[HSE06 hybrid DFT] Ge dangling bond with three Ge back-bonds in the presence of added SH, near the HfO2/Ge(001) interface, 0.6 Å deep in Ge, interface 2, bottom Ge(001)/HfO2 interface (remark: one site in one model; shallow levels aren't counted; a lower structure may be missing; the passivant also bonds to other atoms; includes a wider rearrangement of the stack; a nearby site is lower; a lower state of another sort isn't counted; its depth differs with its charge): stable charge across the gap of Ge = 0.00 e
[HSE06 hybrid DFT] interstitial O near the interface of GeO2 on Ge(001), 7.6 Å into the Ge from interface 1, bonded to 2 Ge at charge 0 (remark: one site in one model; shallow levels aren't counted): stable charge across the gap of Ge = 0.00 e